When the (001) surface plane of BaMg2Se3 (Immm) (Mg-terminated, with Se beneath, from the bulk band edges) is calculated with r2SCAN+rVV10, the electron affinity χ is 3.11 eV.
We ran r²SCAN on the (213) surface plane of PrPS4 (I41/acd) (terminated by S (out of PS), with 2 S (out of Pr2S2), S (out of 3 S), 2 S (out of 3 S), 2 Pr (out of Pr2S2), P (out of PS) and P3S3 beneath, from the bulk band edges) (remark: 4f levels left out) and found that its electron affinity χ is 4.03 eV.
We ran r²SCAN on the (110) surface plane of AuGeP (C2) (Ge-terminated, with Au beneath, from the bulk band edges) and found that its electron affinity χ is 4.20 eV.
When the (001) surface plane of trirutile ferrous tantalate (terminated by a half layer of FeO2, with Ta beneath, from the bulk band edges) is calculated with r2SCAN+U, the electron affinity χ is 3.60 eV.